Task: estimate the r2SCAN result for germanium diselenide (P-3m1, no. 164) (remark: doubtful: it includes the strain energy of another functional's geometry).
Answer: relative energy vs. the Fdd2 polymorph 155.9 meV/atom

Task: estimate the PBE result for Cs2Se (Pnma) (started as Pnma) (remark: doubtful: it includes the strain energy of another functional's geometry).
Answer: relative energy vs. the Fdd2 polymorph -62.72 meV/atom